Simulation summary

crystal & space group & system & functional & remark & result \\
\hline
a Ga vacancy near the interface of SiO2 on the polar faces of Al0.25Ga0.75N & - & 5.8 Å into the Al0.25Ga0.75N from interface 1, the metal face, (0001), of Al0.25Ga0.75N against SiO2, at a site bonded to 4 N, Fermi level at the VBM of Al0.25Ga0.75N, against α-Ga & HSE06 hybrid DFT & one site in one model; a hybrid's energy for a metal is a doubtful reference; not checked against measurements & E$_{form}$(q = 0) 7.76 eV; E$_{form}$(q = -1) 9.27 eV \\
cubic InP & F-43m, No. 216 & Be-P pair (Be$_{\mathrm{In}}$–P$_{\mathrm{In}}$), charge 0, Cs symmetry, local vibrational mode: the 10th highest of 13 found about its light atoms, in a phonon gap & r2SCAN meta-GGA & its lab check passed, but had no case like this; further local modes may be missing & harmonic vibrational wavenumber 241 cm^-1 \\
a-In–Ga–Zn–O with cation ratio In:Ga:Zn = 2:3:1 & - & O atom (neighbours Ga at 1.88 Å (which has 4 O), Ga at 1.93 Å (5 O), Zn at 2.17 Å (5 O), In at 2.29 Å (6 O)), non-defective cell, melt-quench realization 5, spectrum broadened by 1 eV, photon energies calibrated using the experimental ZnO peak & r²SCAN with a full core hole & not checked against measurements; a learned potential made the glass & O K-edge σ$_{abs}$ at peak 1 of 3 0.98 Mb; σ$_{peak}$ (O K-edge, 2nd of 3 peaks) 0.90 Mb; oxygen K-edge X-ray absorption cross section at peak 3 of 3 0.39 Mb \\
reaction Ni(dmap)2* → Ni(dmap)* + dmap* on Ni/Si-terminated NiSi(111) precovered with 1.3 dmap per nm² & - & 1.54 nm² cell, dmap: 1-dimethylamino-2-propoxide & optB88-vdW//rev-vdW-DF2 & the same calculation in rev-vdW-DF2 missed its lab check on clean surfaces' barriers; an earlier saddle may be higher & activation barrier relative to the adsorbed reactant 0.41 eV; E$_{a}$,app (from the gas-phase reactant) -4.27 eV; transition-state destabilization relative to the clean surface, both energies referenced to the gas (positive = less stable) 0.36 eV \\
the reaction CH3CH2I* → CH3CHI* + H* on Ru(0001) precovered with 9.8 O per nm² & - & 1.02 nm² cell & harmonic transition-state theory on rev-vdW-DF2 & this method missed its lab check on clean surfaces' barriers; the layer rearranges into a higher form than its reference, and a lower one may exist & log10 of the rate constant of the forward reaction in s⁻¹ at 200 °C -0.7; log10 of the rate constant of the forward reaction in s⁻¹ at 300 °C 1.5; log10 of the rate constant of the forward reaction in s⁻¹ at 400 °C 3.1; common logarithm of the rate constant of the back reaction in s⁻¹ per site, at 300 °C and unit coverages 6.2 \\
wurtzite ZnS doped with 4.17% Mg on the cation sites & - & zero stress, one Zn$_{46}$Mg$_{2}$S$_{48}$ special quasirandom structure (SQS), single-domain & GGA-PBEsol & not checked against measurements & C$_{11}$ 123 GPa; C$_{12}$ 59 GPa; C$_{13}$ 46 GPa; C$_{33}$ 146 GPa; C$_{44}$ 28 GPa \\
amorphous Ga-Zn oxide (Ga:Zn = 1:1) & - & random atom, defect-free & r²SCAN ΔSCF & not checked against measurements; a learned potential made the glass & 1σ of the Zn 2p CLS (N = 16 sites) 0.41 eV; Zn 2p core-level shift (CLS) averaged over the 11 sites with 4 O as bonded neighbours and referenced to the mean Zn binding energy in the defect-free film 0.11 eV; Zn 2p core-level shift (CLS) averaged over the 3 sites with 5 O as bonded neighbours and referenced to the mean Zn binding energy in the defect-free film -0.16 eV \\
decomposition of surface-bound CH$_{3}$CH$_{2}$CH$_{2}$ to surface-bound CH$_{3}$CH$_{2}$CH and hydrogen adatom on Ir(100) & - & - & rev-vdW-DF2 & not checked against measurements & reaction energy with each species adsorbed separately -0.50 eV \\
hydroxylated α-Al$_{2}$O$_{3}$(0001) with 15.3 bridging OH per nm² & - & reaction O-H* + SiH3Cl → O-SiH3* + HCl (first ligand exchange), lateral cell size 1.37 nm² & r²SCAN+rVV10 & - & ZPE(TS) − ZPE(adsorbed reactants) -0.01 eV; ΔZPE (separated reactants → transition state) 0.03 eV; change in zero-point energy upon adsorption, before any reaction 0.05 eV; zero-point energy correction to the reaction energy (separated reactants to separated products) -0.09 eV \\
Si3N4 on the polar faces of GaN & - & N atom (bonded to 3 Si at 1.68 to 1.81 Å; 2.8 Å from the defect's centre; 5.1 Å into the amorphous Si3N4 from the interface at the Ga face (0001) of GaN) at an N dangling bond (backed by two Si) (charge -1; 3.2 Å into the amorphous Si3N4 from the interface at the Ga face (0001) of GaN) in a stack & r²SCAN ΔSCF on HSE06 geometries & atoms' shifts narrowly missed their lab check; one small model of the interface; the defect has rebonded away from its first site & N 1s binding energy shift with respect to the same atom without the defect -0.29 eV \\
amorphous In-Zn oxide (In:Zn = 2:1) & - & O atom (bonded to 4 In; 3.52 Å from the defect) at an O vacancy holding two H (charge +2; as one H on metal and a hydroxyl; the missing O was bonded to 2 In and 2 Zn; nearest metals Zn at 2.2 Å, In at 2.2 Å, Zn at 2.3 Å, In at 2.6 Å and In at 2.9 Å) & r2SCAN meta-GGA & not checked against measurements; a learned potential made the glass; includes a lasting rearrangement of the glass; without the cell's charged background, about 0.2 eV higher per unit of positive charge; with the core hole its sign may differ & initial-state oxygen 1s core-electron binding energy minus its mean value in the film without defects -0.28 eV; defect-induced initial-state shift in the O 1s binding energy of the same atom -0.08 eV \\
t-Hf$_{0.75}$Zr$_{0.25}$O$_{2}$:Ca (P42/nmc) with 6.25% Ca on the cation sublattice and 3.12% charge-compensating V_O on the O sublattice & - & relaxed lattice parameters and positions (zero stress), one Hf$_{23}$Zr$_{7}$Ca$_{2}$O$_{62}$ SQS, no configurational averaging & r²SCAN+rVV10 & not checked against measurements; the tetragonal cell is distorted, and is tetragonal only on average & VRH bulk modulus 210 GPa; shear modulus (Voigt–Reuss–Hill average) 84 GPa \\
HfZrO$_{4}$ & Pc, No. 7 & Au incorporated on the Hf sublattice, total spin moment of 0 μB in the -3 charge state and 1 μB in the -4 charge state & HSE06 hybrid DFT & it has rearranged away from the named sites; one charge is never the lowest (negative U); the host also self-traps holes; from an extrapolated curve; such barriers missed their lab check, and real ones can be far lower & Marcus-theory energy barrier to hole capture, initial charge -4 2.30 eV \\
yttrium aluminum garnet (Y$_{3}$Al$_{5}$O$_{12}$) & - & Cr in an interstitial position & r²SCAN with HSE06 band edges & a lower state may be missing; an unsure finite-size correction & ZPL energy for hole capture by the +2 charge state 3.49 eV; Franck–Condon relaxation energy on hole trapping by the +2 charge state 1.66 eV; mean phonon energy ħω for hole capture at q = +2 61 meV; lower limit on the Huang–Rhys factor for hole capture by a center of charge +2 27.0; classical barrier for nonradiative hole capture in charge state +2 0.50 eV; 300 K emission peak width (FWHM) for capture of a VBM hole by the +2 charge state 0.83 eV \\
heavily doped GaAs (F-43m) with 1.56% substitution of Ga by Hf ([Hf] = 3.4×10²⁰ cm⁻³) & - & without spin-orbit coupling, periodic arrangement of neutral dopant atoms, undoped bulk r2SCAN cell dimensions & TASK on r²SCAN geometries & not checked against measurements; one dopant per cell can't show mixed charge states & no. of free carriers per dopant (host conduction or valence band) 0.00 \\
polar orthorhombic (Pca21) HfO2 with Gd on 6.25% of the cation sites and F on 3.12% of the anion sites & - & stress-free, one quasi-random Hf30Gd2O62F2 cell, uniform polarization reversal through the tetragonal structure & r²SCAN+rVV10 & this method missed its lab check; the tetragonal structure is distorted; real films switch at far lower fields & intrinsic switching field from the maximum slope of the energy path, forward 16.7 MV/cm; intrinsic coercive field from the maximum slope of the switching path, backward 17.3 MV/cm \\
amorphous Zn$_{2}$SiO$_{4}$ with one added Rh atom & - & q = +1, cell-to-cell mean & r2SCAN meta-GGA & a learned potential made the glass & Bader charge on the rhodium (Rh) atom at the migration transition state 0.54 e; net spin moment at the migration saddle point 0.0 Bohr magnetons; distance from Rh to its nearest atom at the transition state of migration 2.06 Å; network deformation energy of the glass in the activated state of the diffusion hop 2.43 eV \\
polar orthorhombic (Pca21) ZrO2 & - & (011) film at -3% biaxial strain, uniform polarization reversal with the polar and spacer layers swapping roles & r²SCAN+rVV10 & not checked against measurements & energy barrier for polarization reversal 28.9 meV per formula unit; spontaneous polarization P$_{s}$ (half the switched charge along c) 59.6 μC/cm²; spontaneous polarization in the film thickness direction 43.4 μC/cm² \\
RhAl & Pm-3m, No. 221 & Mg diffusing by the vacancy mechanism, Rh sublattice, paired with V_Rh, rich limits at the elemental references or the onset of spontaneous vacancy formation, other compounds not considered & PBEsol on r²SCAN geometries & the same calculation in r2SCAN missed its lab check; an upper bound; diffusion in real samples may be far faster & E$_{a}$ for diffusion, equilibrium c$_{v}$, Rh-rich 5.42 eV; E$_{a}$ for diffusion, equilibrium c$_{v}$, Al-rich 3.48 eV \\
alpha-SnO & - & Y-H pair (Y$_{\mathrm{Sn}}$–H$_{\mathrm{i}}$), charge 0, atom: O with 3 Sn at 2.20 to 2.25 Å and 1 Y at 2.22 Å, 2.2 Å from the defect & PBEsol ΔSCF on r²SCAN geometries & such values missed their lab check & O 1s core-level binding energy shift from the defect-free crystal 0.04 eV \\
a-In–Ga–Zn–O with cation ratio In:Ga:Zn = 1:4:1 & - & Ga atom (bonded to 5 O; to 4 O without the defect; 2.28 Å from the defect) at interstitial H (charge +1; as a hydroxyl; nearest metals Ga at 2.3 Å, In at 2.5 Å, In at 2.5 Å, Ga at 2.6 Å and Ga at 2.8 Å) & HSE06 on r²SCAN geometries & such values missed their lab check; a learned potential made the glass & ⁷¹Ga C_Q -29.5 MHz \\
α-cristobalite SiO$_{2}$(101) with 4.9 F atoms per nm² & - & ligand transfer F* + Ga(NMe2)3 → NMe2* + GaF(NMe2)2, which hands NMe2 to a top Si atom (originally bonded to 3 O and 1 F), A = 1.63 nm² per surface cell & RPBE//r²SCAN+rVV10 & not checked against measurements & initial-state adsorption energy E$_{ads}$ (negative values indicate binding) 0.93 eV; reaction energy from the separated reactants to the separated products 0.09 eV; energy change from the separated reactants to the products as adsorbed, desorption not included 0.43 eV; desorption energy (E$_{des}$) of the gas-phase product -0.35 eV \\
O* on Si/Ti-terminated TiSi(210) & - & axes b < c < a, 1.0 O atoms/nm², most stable site & rev-vdW-DF2 & - & maximal displacement magnitude among host atoms 0.19 Å; host strain energy E$_{strain}$ 0.23 eV \\
the reaction NHN* → NH* + N* on Rh(100) & - & - & rev-vdW-DF2 & this method missed its lab check & activation barrier relative to the adsorbed reactant 0.83 eV \\